Calculated properties

When a C atom (in C8H8O2Ru; bonded to O and Ru; one of 2 alike) of the adsorbed product of the step Ru(chd)(CO)3 → Ru(chd)(CO)2* + CO (chd = 1,3-cyclohexadiene) on hydroxylated m-HfO2(-111) with terminal and bridging OH coverages of 2.3 and 2.3 nm⁻² (surface coverage 0.76 nm⁻²) is calculated with r2SCAN ΔSCF on r2SCAN+rVV10 geometries (remark: its lab check passed, but had no case like this; the product may have lower forms), the core-level C 1s binding energy (from the vacuum level of the adsorbate-free surface, calibrated to one measured line) is 291.91 eV.

We ran r2SCAN ΔSCF on r2SCAN+rVV10 geometries on a C atom (in C6H20AlN3; bonded to 3 H and N; C-N 1.49 Å; one of 4 alike) of reacted Al(NMe2)3 (turned into C6H20AlN3 (with H2 from the slab, on O)) on non-crystalline SiO2 carrying 4.1 OH per nm² of surface (surface coverage 0.69 nm⁻²) (remark: its lab check passed, but had no case like this; one small patch, and a learned potential made the glass; the surface is metastable, as it has a lower form; other products may be lower) and found that its core-level C 1s binding energy (from the vacuum level of the adsorbate-free surface, calibrated to one measured line) is 291.87 eV.

We ran PBEsol ΔSCF on r2SCAN+rVV10 geometries on a C atom (in C4H10Ga; bonded to 3 H and C; one of 2 alike) of reacted GaEt3 (split into C4H10Ga (on O) and C2H5 (on Mo)) on half-monolayer (2×1) phase of O in triply coordinated sites on Mo(110) (surface coverage 0.89 nm⁻²) (remark: its lab check passed, but had no case like this; other products may be lower; the hole is probably overscreened in this small cell) and found that its core-level C 1s binding energy (from the Fermi level, calibrated to one measured line) is 284.87 eV.

When a C atom (in C2H6N; bonded to 3 H and N; C-N 1.47 Å) of the adsorbed product of the step SiMe3(NMe2) → SiMe3* + NMe2* on (2×2)-O/Ru(0001) (0.25 ML, hcp hollow) (surface coverage 0.99 nm⁻²) is calculated with RPBE ΔSCF on r2SCAN+rVV10 geometries (remark: its lab check passed, but had no case like this; the product may have lower forms), the core-level C 1s binding energy (from the Fermi level, calibrated to one measured line) is 285.17 eV.